DFT results

## clean aluminum (111) surface, ordered monolayer of the alcohol C8H18O (R-OH → RO* + ½ H2, R = octyl), 4.15 molecules per nm², 2 per cell
rev-vdW-DF2 results
remark: not checked against measurements
work function of the uncoated surface: 4.24 eV